compound & system & functional & remark & nuclear quadrupole coupling constant C_Q of ¹⁷O [MHz] \\
\hline
a-InGaZnO$_4$ model prepared by cooling at 3 K/ps & O atom (bonded to 2 In, 1 Ga and 1 Zn; to 1 In, 1 Ga and 1 Zn without the defect; 2.65 Å from the defect) at an O vacancy holding one H (charge -1; as H on metal; the missing O was bonded to 1 In, 1 Ga and 2 Zn; nearest metals Ga at 1.2 Å, Ga at 1.7 Å, Ga at 2.8 Å, Zn at 3.0 Å and In at 3.3 Å) & HSE06 on r2SCAN geometries & such values missed their lab check; a learned potential made the glass; it may ionize in a larger cell; metals trap two of the electrons, and in HSE06 such forms are almost never as stable as charge +1 & -3.08 \\